First-principles data

Q: What does RPBE ΔSCF on r²SCAN+rVV10 geometries give for a Cl atom (bonded to 4 Ta of the surface) of reacted MoCl5 (split into Mo (on Ta) and 5 × Cl (on Ta)) on uncovered (110) face of tantalum (at a coverage of 0.81/nm²) (remark: not checked against measurements; other products may be lower)?
A: The core-level Cl 2p3/2 binding-energy shift (relative to Cl bonded to H in gaseous HCl, after adding the adsorbate-free surface's work function) is -2.88 eV.

Q: What does optB88-vdW//rev-vdW-DF2 give for aluminum–ligand bond scission Al(CH3CH(CH2)CH3)F2* → AlF2* + CH3CH(CH2)CH3* on Al/Ru-terminated RuAl(110) (remark: this method puts whole depositions too far uphill)?
A: The reaction energy (each species adsorbed separately) is -0.15 eV.

Task: estimate the DFT-r2SCAN result for a nearest-neighbor V_In–Mg_In pair in bixbyite In2O3 (#206) (6-fold O-coordinated In site (mean distance 2.18 Å) and 6-fold O-coordinated In site (mean distance 2.19 Å), total magnetic moment 2 μB for q = 0 and 1 μB for q = -1) (remark: from an extrapolated curve; such values missed their lab check).
Answer: relaxation energy (charge -1, from the geometry of charge 0) 1.56 eV and Huang Rhys factor (charge -1, from the geometry of charge 0) 48

Task: estimate the r²SCAN ΔSCF on r²SCAN+rVV10 geometries result for a C atom (bonded to 3 H and C; one of 3 alike) of intact adsorbed GaEt3 on amorphous Al2O3 with 7.2 F per nm² (coverage 0.90 per nm²) (remark: its lab check passed, but had no case like this; one small patch, and a learned potential made the glass; the surface is metastable, as it has a lower form; a bond of the surface opens).
Answer: core-level C 1s binding energy (from the vacuum level of the adsorbate-free surface, calibrated to one measured line) 290.78 eV

Q: What does DFT-r2SCAN give for an O atom (bonded to 4 In; 3.80 Å from the defect) at interstitial H (charge +1; as a hydroxyl; nearest metals In at 2.6 Å, In at 2.6 Å, In at 2.9 Å, In at 3.4 Å and In at 3.5 Å) in non-crystalline In-Zn oxide of metal composition In:Zn = 2:1 (remark: not checked against measurements; a learned potential made the glass; without the cell's charged background, about 0.2 eV higher per unit of positive charge; with the core hole its sign may differ)?
A: The initial-state O 1s binding-energy shift (relative to its element's mean in the defect-free film) is 0.36 eV and the initial-state O 1s binding-energy shift (relative to the same atom without the defect) is 0.06 eV.

Q: What does DFT-HSE06 give for Li_i in rhombohedral BaO3Ti (#160)?
A: The distance from the Li atom to its nearest neighbour, O (charge +1) is 1.92 Å and the distance from the Li atom to its nearest neighbour, O (charge 0) is 1.92 Å.

Q: What does r²SCAN molecular dynamics give for one impact of a neutral 25 eV Ar atom on Al(100) without adsorbates (incidence ⊥ surface, two top-layer Al atoms 1.06 and 1.96 Å off the incident axis, slab T = 0 K, depth from the top host atom (+ below, − above)) (remark: one trajectory, not a mean)?
A: The distance from the projectile to its nearest atom (at 36 fs) is 2.03 Å, the distance from the projectile to its nearest atom (at 49.9 fs) is 2.14 Å, the distance from the projectile to its nearest atom (at 131.7 fs) is 3.22 Å, the distance from the projectile to its nearest atom (at 201.9 fs) is 3.59 Å, the distance from the projectile to its nearest atom (at 229.1 fs) is 3.71 Å and the distance from the projectile to its nearest atom (at 283.7 fs) is 4.24 Å.

Q: What does r²SCAN+rVV10 give for layered hexagonal (held flat) GaN with Lu on 33.3% of the cation sites (clamped to the wurtzite phase's (0001) plane at -3% biaxial strain, one quasi-random Ga32Lu16N48 cell)?
A: The mean Bader charge of Ga is 1.58 e, the mean Bader charge of Lu is 1.96 e and the mean Bader charge of N is -1.71 e.

Task: estimate the RPBE on r²SCAN geometries result for one impact of a neutral 50 eV Ar atom on surface obtained by adding 13.5 F atoms per nm² to pristine Si(100) with tilted dimers in p(2×2) order (incident at 30° from the normal, on a line that passes 1.53 Å from F 1.0 Å above the top and 1.74 Å from F 0.9 Å above the top, slab at 0 K, at the moment of the greatest force on the projectile) (remark: not checked against measurements; one trajectory, not a mean).
Answer: potential energy (relative to the slab at rest and the projectile far away) 18.72 eV

Task: estimate the r²SCAN+rVV10 result for the band of the rock of CH3 bonded to N (mixed with the rock of CH3 bonded to C; the lower in wavenumber of 2 such; 2 modes per cell) at the reacting site before the step O-Hf(NEtMe)(OH)2* + H2O → O-Hf(OH)3* + HNEtMe (earlier: Hf(NEtMe)4 binds at O-H and loses NEtMe as HNEtMe, then H2O replaces the grafted group's NEtMe with OH, releasing HNEtMe (twice)) on α-cristobalite SiO2(101) surface with 4.9 single silanol groups per nm² (1.6 nm² surface cell) (remark: such values missed their lab check in r2SCAN+rVV10).
Answer: harmonic wavenumber (intensity-weighted mean) 1107 cm-1

Task: estimate the r²SCAN+rVV10 result for the reaction N-H* + Ge(NMe2)4 → N-Ge(NMe2)3* + HNMe2 (first ligand exchange) on β-Si3N4(0001) surface with 6.0 NH2/nm² and 6.0 NH/nm² (cell area 1.50 nm²).
Answer: length of the new Ge-N bond in the product 1.83 Å

Q: What does HSE06 on r²SCAN geometries give for a Ga atom (bonded to 4 O; 3.13 Å from the defect) at an O vacancy with one H 3.6 Å away (charge -1; as H on metal; the missing O was bonded to 2 In and 1 Zn; the metals nearest to the vacant site are Zn at 1.4 Å, Ga at 1.5 Å, In at 2.4 Å, Zn at 2.9 Å and Zn at 3.5 Å) in amorphous InGaZnO4 (cooled at 3 K/ps) (remark: such values missed their lab check; a learned potential made the glass; metals trap two of the electrons, and in HSE06 such forms are almost never as stable as charge +1)?
A: The quadrupole coupling C_Q of ⁷¹Ga is -13.3 MHz.

Task: estimate the DD-r²SCAN result for Pt_i in zinc-blende AsGa (global-minimum configuration found for each charge state).
Answer: relaxation volume (charge +1, Fermi level at the valence band top) 20.8 Å³, relaxation volume (charge +1, Fermi level at the conduction band bottom) 38.9 Å³, slope of the formation energy with tensile biaxial strain in the (001) plane (charge +1, Fermi level at the valence band top, minimum over orientations) -137 meV/%, slope of the formation energy with tensile biaxial strain in the (001) plane (charge +1, Fermi level at the valence band top, maximum over orientations) -97 meV/%, slope of the formation energy with tensile strain under uniaxial stress along [110] (charge +1, Fermi level at the valence band top, minimum over orientations) -81 meV/% and slope of the formation energy with tensile strain under uniaxial stress along [110] (charge +1, Fermi level at the valence band top, maximum over orientations) -35 meV/%

Task: estimate the optB88-vdW//rev-vdW-DF2 result for O2 adsorbed on Rh(211) precovered with 1.7 (EtCp) per nm² (1.78 nm² cell) (remark: the same calculation in rev-vdW-DF2 missed its lab check on clean surfaces; it may split as it lands).
Answer: adsorption energy (negative if bound) -2.39 eV

Task: estimate the r²SCAN with HSE06 band edges result for F_P in zinc-blende GaP (#216) (under the most favourable growth conditions for the dopant, Δμ_F = -3.88 eV and Δμ_P = -1.05 eV relative to the elemental phases) (remark: not checked against measurements).
Answer: formation energy with Fermi level at valence band top (charge -1) 4.13 eV and formation energy with Fermi level at valence band top (charge -2) 6.03 eV

Q: What does ωB97X-D3(BJ) give for the gas-phase formation of Si(OH)4 and HBr from SiBr(OH)3 and H2O by protonolysis?
A: The reaction entropy at 298 K and 1 bar is -15.0 J/(mol K) and the zero-point contribution to the reaction enthalpy is -4.3 kJ/mol.

Task: estimate the DFT-PBEsol result for a single Mg adatom at an A step (with a square microfacet) of Ag(111).
Answer: energy at the step's foot relative to the terrace -0.545 eV

Q: What does rev-vdW-DF2 give for SiBrCl* dissociation to SiBr* and Cl* on Mo/Si-terminated t-MoSi2(110) (remark: the saddle is mainly another motion than the bond's breaking)?
A: The Cl-Si distance in the transition state (breaking bond) is 2.17 Å, the magnitude of the transition state's imaginary frequency (rigid slab) is 33 cm-1, the net Bader charge on the adsorbate in the transition state is -0.42 e and the zero-point correction to the forward barrier is -0.02 eV.

Task: estimate the ωB97M-V//r²SCAN+rVV10 result for the reaction Ba(CH3)2* → Ba vacancy + Ba(CH3)2(g) at a top Ba atom (originally bonded to 7 F) on BaF2(111) (1.48 nm² cell) (remark: not checked against measurements).
Answer: desorption energy of the etch product 5.73 eV

Task: estimate the DD-r²SCAN result for Cu_Ti in rutile O2Ti (spin magnetic moments of 3 and 2 μB in charge states 0 and -1, respectively) (remark: the same atoms are lower as another defect; depends on the cell's size; from an extrapolated curve; such values missed their lab check).
Answer: relaxation energy (charge 0, from the geometry of charge -1) 1.15 eV and Huang Rhys factor (charge 0, from the geometry of charge -1) 33

Task: estimate the DFT-r2SCAN result for an ordered alloy with Se substituting for 1 of 16 W atoms in W (#229) (W15Se cell in Pm-3m, no net charge, uniaxial-stress tension in [100], other stress components zero).
Answer: transverse strain (perpendicular to the load and to [010], at 1% tensile strain) -0.3 %, transverse strain (perpendicular to the load and to [010], at 2.5% tensile strain) -0.7 %, transverse strain (perpendicular to the load and to [010], at 5% tensile strain) -1.5 %, transverse strain (perpendicular to the load and to [010], at 7.5% tensile strain) -2.2 %, transverse strain (perpendicular to the load and to [010], at 10% tensile strain) -3.0 % and transverse strain (perpendicular to the load and to [010], at 12.5% tensile strain) -3.8 %

Q: What does PBEsol (partly with r²SCAN force constants) + T-matrix and Boltzmann transport give for Ru_Al in wurtzite AlN (#186) (defect conc. 1E20/cm3, q = -2, 3 unpaired e⁻, excl. free-carrier scattering) (remark: the same calculation in r2SCAN missed its lab check on dopants that give free carriers; the defect's scattering is probably a little low; leaves out scattering by the defect's spin or reorientation)?
A: The lattice thermal conductivity at 300 K (perpendicular to c) is 96.5 W/(m K) and the lattice thermal conductivity at 300 K (along c) is 97.7 W/(m K).

Q: What does DFT (LDA) give for wurtzite Zn0.67Mg0.33O doped with Na on 8.33% of cation sites and charge-compensated by vacancies on 4.17% of the O sites (fully relaxed, single Zn28Mg16Na4O46 SQS) (remark: not checked against measurements)?
A: The static permittivity perpendicular to c (at fixed strain) is 7.68 and the static permittivity along c (at fixed strain) is 8.56.

Task: estimate the r²SCAN+rVV10 result for an unsupported 8-cation-layer Hf0.5Zr0.5O2 (011) slab cleaved from the antipolar Pbca phase (indexed with a = 10.0 Å, b = 5.2 Å, c = 5.1 Å, alternating Hf/Zr layers, coverage of 3 H2O per 73 Å² surface cell on each side) (remark: this method missed its lab check).
Answer: surface energy (mean of both faces, relative to the crystal and free H2O at 0 K) 0.69 J/m² and energy change from the bare film (per H2O taken up, negative if favorable) -2.088 eV